DFT results

At the r²SCAN level, ordered Ba0.5Sr0.5IrN [P-4m2, No. 115] shows an electronic density of states at the Fermi level N(E_F) of 0.30 per eV per atom.
At the r²SCAN level, FrTaF6 [R-3] shows a heat of formation of -3.5 eV/atom.
At the r²SCAN level, Ca11Mg9Zn4 [Cmmm, No. 65] shows an average Bader volume of Ca of 17.5 Å3, an average Bader volume of Mg of 36.7 Å3 and an average Bader volume of Zn of 41.8 Å3.
At the r²SCAN level, In6AsO12 [R-3] shows an average Bader charge of In of 2.00 e, an average Bader charge of As of 2.86 e and an average Bader charge of O of -1.24 e.